{"compound": "CaMg2ZnF8", "space_group": "Cmmm", "method": "r²SCAN", "cell volume per atom [Å³/atom]": 12}
{"compound": "hexagonal Hf6FeP2", "space_group": "P-62m, no. 189", "method": "r²SCAN", "zz component of the Fe electric-field-gradient tensor in its principal axis system [×10²¹ V/m²]": 5.62, "ηQ(Fe)": 0.45, "zz component of the P electric-field-gradient tensor in its principal axis system [×10²¹ V/m²]": -1.05, "ηQ(P)": 0.09}
{"compound": "tetragonal Nb2Co2Au", "space_group": "P4/mbm, no. 127", "method": "r²SCAN", "mean atomic spin moment of cobalt including its induced spin density [μB]": 0.84}
{"compound": "monoclinic Bi2ZnTiO6", "space_group": "Cm, no. 8", "method": "r2SCAN+rVV10", "cell volume per atom [Å³/atom]": 14}
{"compound": "tetragonal Ta4Nb3Mn", "space_group": "P4/mmm, no. 123", "method": "r²SCAN", "compression modulus [GPa]": 199}
{"compound": "tetragonal Sr2PdZn3Sn4", "space_group": "P-4m2, no. 115", "method": "r²SCAN", "⟨q_Bader⟩(Sr) [e]": 1.41, "⟨q_Bader⟩(Pd) [e]": -0.81, "⟨q_Bader⟩(Zn) [e]": -0.17, "⟨q_Bader⟩(Sn) [e]": -0.37}
{"compound": "monoclinic NaMnSn2Cl8", "space_group": "P2/m, no. 10", "method": "r2SCAN+U+rVV10", "formation enthalpy [eV/atom]": -1.3}
{"compound": "monoclinic RbAgCuCl5", "space_group": "C2/c, no. 15", "method": "r2SCAN+U+rVV10", "mean atoms-in-molecules (AIM) basin volume for Rb [Å^3]": 26.9, "mean atoms-in-molecules (AIM) basin volume for Ag [Å^3]": 17.2, "mean atoms-in-molecules (AIM) basin volume for Cu [Å^3]": 13.7, "mean atoms-in-molecules (AIM) basin volume for Cl [Å^3]": 29.8}
{"compound": "monoclinic C14H12Ag2N2O4", "space_group": "C2/c, no. 15", "method": "r2SCAN+rVV10", "hole DOS effective mass [m_0]": 9.6, "Nv at room temperature [cm^-3]": 7.4e+20, "splitting of the top two valence bands [eV]": 0.00}
{"compound": "trigonal Ba2Pd4AlSn", "space_group": "P-3m1, no. 164", "method": "r²SCAN", "unscreened plasma frequency [eV]": 4.76, "vF,rms [×10⁵ m/s]": 6.52, "ρ0 × λ [×10⁻¹⁶ Ω m²]": 15.4, "min. plasma freq. [eV]": 1.06, "ωp,max [eV]": 5.79, "ρλ product along the best axis [×10⁻¹⁶ Ω m²]": 10.6}
{"compound": "rhombohedral Ba2AlNbO6", "space_group": "R-3m, no. 166", "method": "r²SCAN", "me* (∥ ab) [m_0]": 1.4, "me* along c [m_0]": 0.89}
{"compound": "tetragonal YPd2Ga2", "space_group": "P4/nmm, no. 129", "method": "r²SCAN", "Pd–Ga nearest-neighbor distance [Å]": 2.43, "Y–Pd nearest-neighbor distance [Å]": 3.21}
{"compound": "orthorhombic Ba6Au5Sn", "space_group": "Immm, no. 71", "method": "r²SCAN", "unscreened plasma frequency [eV]": 2.95, "vF,rms [×10⁵ m/s]": 3.95, "ρ0 × λ [×10⁻¹⁶ Ω m²]": 24.3, "min. plasma freq. [eV]": 2.62, "ωp,max [eV]": 3.28, "ρλ product along the best axis [×10⁻¹⁶ Ω m²]": 20.4}
{"compound": "tetragonal Ca2Au4ZnAl3", "space_group": "P-4m2, no. 115", "method": "r²SCAN", "lightness in the CIE L*a*b* color space": 87, "a* coordinate in CIELAB color space": 2, "CIELAB b* (+ yellow, − blue)": 2, "C* (CIELAB color)": 3}
{"compound": "orthorhombic Ta2VRu3", "space_group": "Pmma, no. 51", "method": "r²SCAN", "DOS(EF) [per eV per atom]": 0.58}
{"compound": "tetragonal Ti2AgZn3", "space_group": "P4/mmm, no. 123", "method": "r²SCAN", "remark": "metallic, and in good metals electrons carry most of the heat", "B/G": 2.01, "longitudinal sound velocity vL [km/s]": 5.10, "transverse sound velocity [km/s]": 2.79, "mean sound velocity vm [km/s]": 3.11, "characteristic Debye temperature Θ [K]": 372, "κ_min [W m⁻¹ K⁻¹]": 0.96}